## AuO (space group C2/c)
DFT (r2SCAN) results
bulk over shear modulus: 3.17
longitudinal sound speed: 3.14 km/s
transverse sound speed: 1.48 km/s
mean sound speed: 1.66 km/s
Debye temperature: 197 K
minimum lattice thermal conductivity: 0.53 W/(m K)

## Ge$_2$AsTe$_4$ (space group C2/m)
r2SCAN+rVV10 results
remark: metallic, and in good metals electrons carry most of the heat
bulk over shear modulus: 2.18
longitudinal sound speed: 3.39 km/s
transverse sound speed: 1.81 km/s
mean sound speed: 2.02 km/s
Debye temperature: 198 K
minimum lattice thermal conductivity: 0.42 W/(m K)

## AgGa$_5$Se$_8$ (space group P$\bar{4}$2m)
r2SCAN+rVV10 results
bulk over shear modulus: 2.09
longitudinal sound speed: 3.63 km/s
transverse sound speed: 1.96 km/s
mean sound speed: 2.19 km/s
Debye temperature: 225 K
minimum lattice thermal conductivity: 0.50 W/(m K)

## AgPS2 (space group R-3)
DFT (r2SCAN) results
bulk over shear modulus: 2.59
longitudinal sound speed: 3.62 km/s
transverse sound speed: 1.83 km/s
mean sound speed: 2.05 km/s
Debye temperature: 220 K
minimum lattice thermal conductivity: 0.53 W/(m K)